Crystal & Space group & Case & Theory & Remark & Result \\
\hline
CsKIn2I4 & P2/m & neutral Cs vacancy, 32-atom cell, from the pure elements & SevenNet-l3i5 (machine-learned potential) & - & defect formation enthalpy ΔHf 2.3 eV \\
UCdO4 & Cmmm & neutral U-on-Cd antisite, 24-atom cell & DFT (PBEsol) & doubtful & maximum atom-resolved spin moment 0.868 μB \\
VTlF₂ & - & thin (112̄0)-oriented layer, ~10 Å thick, indexed on the ordered crystal's axes, outermost Tl replaced by Al & PBEsol+DMFT & - & largest persistent d-electron local moment in the paramagnet 2.986 μB; largest equal-time local magnetic moment of any d shell 3.016 μB \\
Ti₃Ir₂Pt & - & thin (101)-oriented layer, film thickness ca. 11 Å, Miller indices {301} in the underlying tetragonal lattice, Ni substitution at the outermost Ir positions & DFT (PBEsol) & - & calculated band gap Eg 0.0 eV \\